First-principles data

Q: What does DFT (PBEsol) give for a (1 1 0)-oriented surface of Cd2SSe [I-42d] (8.4 Å thick film)?
A: The electron affinity is 4.35 eV.

Task: estimate the HSEsol result for a (1 0 0)-oriented surface of ScSr2O3Cl [P4/nmm] (10.2 Å thick film).
Answer: electron affinity 1.36 eV

Task: estimate the r2SCAN+rVV10 result for a 2D slab of IrMnCl6 [C2] (2 monolayers).
Answer: electron affinity 6.53 eV

Task: estimate the r2SCAN+D3(BJ)-ATM result for a (11-20)-oriented surface of ScY3C2Se2 [P3m1] (9.1 Å thick film).
Answer: electron affinity 3.39 eV

Task: estimate the r2SCAN+rVV10 result for a 2D slab of MnS2O6F2 [P-3] (3 monolayers).
Answer: electron affinity 2.30 eV

Q: What does DFT (PBEsol) give for a (0 1 0)-oriented surface of TiZnO3 [Cmc2_1] (20.5 Å thick film)?
A: The electron affinity is 3.93 eV.

Task: estimate the r2SCAN+D3(BJ) result for a 2D slab of HfSeTe [P-3m1] (5 monolayers).
Answer: electron affinity 4.81 eV

Q: What does HSEsol give for a (100) film of RbCaSb (about 11 Å thick, with Mg for the outermost Ca)?
A: The electron affinity is 2.61 eV.

Q: What does vdW-DF3-opt2 give for a 2D slab of Ge2SnF8 [C2/m] (2 monolayers)?
A: The electron affinity is 3.87 eV.

Task: estimate the WC result for a (1 1 0)-oriented surface of antifluorite Li2S [Fm-3m] (12.0 Å thick film).
Answer: electron affinity 1.88 eV

Q: What does TPSS give for the (11-20) surface of Ga2Al3As2Sb3 [R3m] (8.4 Å film)?
A: The electron affinity is 4.02 eV.

Q: What does MS1 give for a 2D slab of Zr3Se4Te2 [C2/m] (2 monolayers)?
A: The electron affinity is 5.01 eV.

Q: What does TM give for a (1 0 0)-oriented surface of Sn2Pb3SeTe4 [Imm2] (8.9 Å thick film)?
A: The electron affinity is 3.86 eV.

Q: What does HISS give for a (1 0 0)-oriented surface of Ga3InN4 [I-42m] (6.9 Å thick film)?
A: The electron affinity is 4.65 eV.

Task: estimate the HSE12s result for a 2D slab of ScSbSe2Te (remark: doubtful).
Answer: electron affinity 3.65 eV

Task: estimate the DFT (PBEsol) result for a (11-20)-oriented surface of Hg2CdMgTe4 [R3m] (4.6 Å thick film).
Answer: electron affinity 3.53 eV